NbRuGe [P-6m2]; r2SCAN; elastic Debye temperature θD 411.6 K
RuMo2Nb3 [Cmmm]; PBEsol; density of states N(E) averaged over approximately EF ± 0.4 eV 0.582 states/eV per atom
Au2Lu [P6/mmm], ε_[0001] = +3.6%, uniaxial; PBEsol (remark: without LO-TO splitting); maximum zone-center phonon frequency (no LO-TO splitting) 159 cm-1
AsSI [P-1]; rVV10 (remark: without LO-TO splitting); maximum zone-center phonon frequency (no LO-TO splitting) 307 cm-1
SnNd2LaO [P4/mmm], -2% equibiaxial strain in (001); PBEsol; mean in-plane stress (negative in compression) -3.972 GPa
Au2AsBi [I-42d]; r2SCAN; calculated bandgap energy 0.00 eV
Al4Te2SeS [R3m]; B1WC; calculated minimum direct band gap 2.199 eV
HfAg2Rb2Te4 [C2/m], +1% equibiaxial strain in (001); PET-OMat-S (machine-learned potential); mean atomic volume 33.1 Å3/atom
ZnSrO2 [R-3m], +1% equibiaxial strain in (10-10); HSE06; lattice strain Δd/d0 of the (10-10) planes -0.970 %
C20H8Cl4N2 [P21/c]; r2SCAN+D3(BJ); distance from chlorine to the furthest atom in its first coordination sphere 1.722 angstrom
VTlAgF6 [F-43m], -4.5% equibiaxial strain in (111); PBEsol; magnetization M 0.11 μB per atom
Al2Zn3Y [Cmmm], lattice parameters set to YCu3Al2 values; r2SCAN; density of states N(E) averaged over approximately EF ± 0.2 eV 0.387 states/eV per atom
CrBaPO6 [P312], lattice parameters set to BaMoPO6 values; SCAN; largest on-site spin moment 1.216 μ_B
BaCaCdSb2 [Cmc21], +3% uniaxial strain along [100]; M11; calculated bandgap energy 5.01 eV
Pt4NiCu3 [P4/mmm], +3% uniaxial strain along [100]; rVV10; magnetization M 0.21 μB per atom
ZnBeSe2 [Cm], ε_[010] = +0.8%, uniaxial; HSE06; calculated minimum direct band gap 3.486 eV; strain-induced change in total energy 0.375 meV/atom; uniaxial stress (+ tensile, − compressive) 0.816 GPa